Calculated properties

At the ωB97M-V//ωB97X-D3(BJ) level, gaseous W(CO)5(thf) (name: pentacarbonyl(tetrahydrofuran)tungsten) (remark: not checked against measurements; far from the other functionals) shows a vertical ionisation energy (VIE) of 7.14 eV and an adiabatic ionization energy of 6.87 eV.

At the B2GP-PLYP-D3(BJ)//ωB97X-D3(BJ) level, gaseous MgCp(SiMe3) (name: (cyclopentadienyl)(trimethylsilyl)magnesium) (remark: not checked against measurements) shows a vertical ionisation energy (VIE) of 7.86 eV and an adiabatic ionization energy of 7.17 eV.

According to r2SCAN-D4//ωB97X-D3(BJ), gaseous PdCl2(cod) (name: dichloro(1,5-cyclooctadiene)palladium) (remark: not checked against measurements) has a vertical ionisation energy (VIE) of 8.59 eV, an adiabatic ionization energy of 8.36 eV, a VEA of 1.16 eV, an AEA with rearrangement upon electron attachment of 1.65 eV and a VDE (rearranged anion) of 3.05 eV.

According to r2SCAN-D4//ωB97X-D3(BJ), gaseous LaCl2(NHtBu) (name: (tert-butylamido)dichlorolanthanum) (remark: not checked against measurements) has a vertical ionisation energy (VIE) of 8.33 eV, an adiabatic ionisation potential (AIP) for forming the rearranged cation of 7.60 eV, a VEA of 0.95 eV, an adiabatic EA of 1.03 eV and an anion VDE of 1.11 eV.

According to r2SCAN-D4//ωB97X-D3(BJ), gaseous As(OH)(OiPr)2 (name: hydroxydiisopropoxyarsine) (remark: not checked against measurements) has a vertical ionisation energy (VIE) of 9.11 eV, an adiabatic ionization energy of 8.55 eV, an adiabatic electron affinity (anion is a weakly bound complex of fragments) of 0.52 eV and an anion VDE (anion is a weakly bound complex of fragments) of 1.80 eV.

At the B2GP-PLYP-D3(BJ)//ωB97X-D3(BJ) level, gaseous Cu(hfac)2 (name: bis(hexafluoroacetylacetonato)copper) (remark: not checked against measurements) shows a vertical ionisation energy (VIE) of 10.16 eV, an adiabatic EA of 3.48 eV and an anion VDE of 4.67 eV.

According to CCSD(T)//ωB97X-D3(BJ), gaseous TiH(NHMe)3 (name: hydridotris(methylamido)titanium) (remark: not checked against measurements) has a vertical ionisation energy (VIE) of 8.74 eV, an adiabatic ionisation potential (AIP) for forming the rearranged cation of 6.50 eV, an adiabatic EA of 0.21 eV and an anion VDE of 0.76 eV.

According to ωB97M-V//ωB97X-D3(BJ), gaseous Zr(GeH3)(NMe2)3 (name: tris(dimethylamido)(germyl)zirconium) (remark: not checked against measurements) has a vertical ionisation energy (VIE) of 8.01 eV, an adiabatic ionization energy of 7.38 eV, an adiabatic EA of 0.21 eV and an anion VDE of 0.69 eV.